| formula | functional | adatom–Ir bond length (shortest) at the lowest-barrier diffusion transition state [angstrom] | perpendicular height at the transition state for the most favourable hop, referenced to the clean surface's highest atom [angstrom] | q$_{Bader}$(TS), lowest-barrier hop [e] | unsigned Hirshfeld spin moment of the adatom in the transition state for the easiest hop [μ_B] |
|---|---|---|---|---|---|
| N adatom on Ir(100) | r2SCAN+rVV10 | 1.87 | 1.20 | -0.72 | 0.00 |